Computed values

Calculations on ThCr2Si2-type LaCo2P2 with DFT (PBE) yield a net magnetization of 0.2 μB per atom. As measured, it has a saturation moment per atom of 0.16 μB.
With DFT (PBEsol), we obtain for Ba3Sc2O6 (I4/mmm, No. 139) (remark: doubtful) a lattice constant c of 21.17 angstrom.
Calculations on 3C-SiC ((001) biaxial strain, ε = -1%) with non-SCC DFTB (tight binding) yield a lowest optical-branch frequency at the BZ center (negative for an imaginary mode) of 800.0 cm-1.
Calculations on GeSiC2 (P-6m2) (-1% uniaxial strain along [0001]) with PBE+D3(BJ) yield an a of 3.161 angstrom, a lattice constant c of 6.621 angstrom, a ρ_calc of 3.615 g cm⁻³, a nearest-neighbor distance averaged over all atoms of 1.825 angstrom, a shortest Si nearest-neighbour distance of 1.825 angstrom and a maximum first-shell Si–neighbour separation r_max of 1.825 angstrom.
With DFT (PBE), we obtain for MgZn3S4 (Pmm2, No. 25) ((001) biaxial strain, ε = +3%) an a of 4.009 angstrom, a b of 8.027 angstrom, a lattice constant c of 5.300 angstrom, a ρ_calc of 3.395 g cm⁻³, a nearest-neighbor distance averaged over all atoms of 2.387 angstrom and a shortest Zn nearest-neighbour distance of 2.367 angstrom.
With MACE-MPA-0 (machine-learned potential), we obtain for Sc2AlN3 (Immm) (remark: without LO-TO splitting) a top zone-centre optical mode of 602 cm-1.
With GFN1-xTB (tight binding), we obtain for Ga2AlPAs2 (I-4m2, No. 119) (remark: without LO-TO splitting) a top zone-centre optical mode of 352 cm-1.
Calculations on CsCl-type AuLi with BLYP yield a polycrystalline Poisson's ratio ν (Hill average) of 0.373.
Calculations on CuPt-ordered Ga2PAs (R3m, No. 160) (-1.5% [0001] uniaxial strain) with GFN1-xTB (tight binding) (remark: without LO-TO splitting) yield a top zone-centre optical mode of 314 cm-1.
With rev-vdW-DF2, we obtain for Pb2Cd3S4Se (Imm2, No. 44) (+1.5% (001) biaxial strain, out-of-plane dimension fixed) a hole effective mass mh* harmonically averaged over directions of 0.913 m0.
Calculations on AgCrTe2 (P-3m1, No. 164) with rSCAN yield a density of states within about 0.2 eV of the Fermi energy of 0.266 states/eV per atom, a mean carrier speed at the Fermi energy of 4.317 10⁵ m/s, a DOS spin polarization near EF of 63.42 % and a maximum local spin moment of 3.428 μB.
With LAK, we obtain for TiNbN2 (P4/mmm, No. 123) (at the lattice parameters of ZrNbN2) a density of states within about 0.2 eV of the Fermi energy of 0.530 states/eV per atom.
Calculations on Li2CdSiS4 (I-4) (-1% uniaxial strain along [001]) with DFT (PBE) (remark: without LO-TO splitting) yield a top zone-centre optical mode of 490 cm-1.
Calculations on GaSb (R-3m, No. 166) (under 2 GPa) with DFT (PBEsol) yield a ρ_calc of 5.736 g cm⁻³, a nearest-neighbor distance averaged over all atoms of 2.525 angstrom and a shortest interatomic distance involving Ga of 2.427 angstrom. Experiment gives GaSb (F-43m) at ambient pressure a density of 5.6137 g/cm³ (single crystal, 298 K).
With DFT (PBE), we obtain for Hf5CN4 (R-3m) (+0.75% uniaxial strain along [1-100]) a density of states within about 0.2 eV of the Fermi energy of 0.302 states/eV per atom, a total energy per atom referenced to zero strain of 0.726 meV/atom and a stress along the uniaxial loading direction (positive for tension) of 2.696 GPa.
Calculations on GaY3N4 (P-43m) with DFT (PBE) yield a V/N of 17 A^3/atom.
Calculations on a 2D form of BiCl3 (in-plane strain: +2.4%, biaxial) with PBEsol+D3 yield a total energy per atom referenced to zero strain of 0.928 meV/atom and a mean in-plane 2D stress (positive = tensile) of 0.368 N/m.
Calculations on MgLi2 (Fd-3m) (+1% biaxial strain in the (001) plane) with DFT (PBEsol) (remark: doubtful) yield a lowest optical-branch frequency at the BZ center (negative for an imaginary mode) of 40.36 cm-1.
Calculations on TiO2 (P42/mnm, No. 136) (at the lattice parameters of SnO2) with r2SCAN meta-GGA yield a calculated energy band gap of 1.9 eV. Measurements on unstrained TiO2 (rutile, P42/mnm) find a band gap of 3.0 eV (bulk).
Calculations on a sheet of CuCl with DFT (PBEsol) yield a lowest optical-branch frequency at the BZ center (negative for an imaginary mode) of 71.45 cm-1.
With rigid-ion Morse (force field), we obtain for MgCoTi2O6 (R3) (+1.2% uniaxial strain along [1-100]) a total energy per atom referenced to zero strain of 1.158 meV/atom and a stress along the uniaxial loading direction (positive for tension) of 2.905 GPa.
With DFT (PBEsol), we obtain for TiCo2Ta (P4/mmm, No. 123) (+3.6% shear deformation between [001] and [110]) a density of states within about 0.4 eV of the Fermi energy of 1.093 states/eV per atom, a maximum local spin moment of 0.820 μB, a total energy per atom referenced to zero strain of 3.978 meV/atom and a shear stress of 2.610 GPa.
Calculations on SiGe7 (P-43m, No. 215) ((110) biaxial strain, ε = -1%) with r2SCAN meta-GGA yield a V/N of 22 A^3/atom.
Calculations on Ca2SnPbO6 (Fm-3m, No. 225) (at the lattice parameters of Sr2SnPbO6) with r2SCAN meta-GGA (remark: doubtful) yield a calculated minimum vertical band gap of 0.464 eV.
Calculations on a sheet of ZrSnSe4 with DFT-LDA yield a nearest-neighbor distance averaged over all atoms of 2.668 angstrom, an out-of-plane distance between the outermost atoms of 3.184 angstrom, an a of 3.684 angstrom, a b of 6.645 angstrom and an average of the 3 shortest interatomic distances from the Se site of 2.688 angstrom.
Calculations on Zr2NbN3 (I4/mmm, No. 139) (+1.5% [001] uniaxial strain) with WC yield a density of states within about 0.2 eV of the Fermi energy of 0.403 states/eV per atom.
Calculations on KGd2Cu3S5 (Cmcm, No. 63) with PBE+U yield a V/N of 21 A^3/atom.
Calculations on WMo2C3 (P-6m2, No. 187) (+1% [1-100] uniaxial strain) with r2SCAN meta-GGA yield a mean transverse strain ε_trans of -0.201 %.
Calculations on SnSi4C5 (R3m, No. 160) with SevenNet-l3i5 (machine-learned potential) yield a formation energy from the elements of 0.0 eV/atom.
With r2SCAN meta-GGA, we obtain for W3Ge2Si4 (Cm, No. 8) ((001) biaxial strain, ε = +2.25%) a V/N of 14 A^3/atom.
Calculations on ZrAg (R-3m) with PET-OMat-S (machine-learned potential) yield a formation energy from the elements of 0.1 eV/atom.
Calculations on NaLi2F3 (Immm) (at 4.5 GPa) with PET-OMat-S (machine-learned potential) yield a V/N of 9 A^3/atom.